Simulation summary

amorphous InGaZnO4 (cooled at 270 K/ps), O atom (neighbours Ga at 1.83 Å (which has 3 O), In at 2.17 Å (6 O), In at 2.21 Å (5 O), In at 2.21 Å (6 O); 2.88 Å from the defect) at an O vacancy (charge +1; the missing O was bonded to 1 In, 1 Ga and 1 Zn; nearest metals Zn at 1.7 Å, Ga at 2.1 Å, In at 2.5 Å, Ga at 3.2 Å and Ga at 3.5 Å)
functional: DFT (r2SCAN)
remark: not checked against measurements; a learned potential made the glass; this form is never the stable one in HSE06
oxygen-17 isotropic hyperfine coupling (HFC): -50.7 MHz
¹⁷O hyperfine tensor eigenvalue closest to zero: -38.3 MHz
¹⁷O HFC tensor principal value of intermediate magnitude: -38.5 MHz
¹⁷O hyperfine coupling A$_{zz}$ (largest-magnitude principal value): -75.3 MHz